With r2SCAN+rVV10, we obtain for triclinic C$_{11}$H$_{19}$NO$_{4}$ (P1, #1) a gap slope with pressure of -21.9 meV/GPa, a calculated gap slope with log volume of 0.25 eV, a calculated least direct gap slope with log volume of 0.48 eV and a hydrostatic bulk modulus of 11.3 GPa.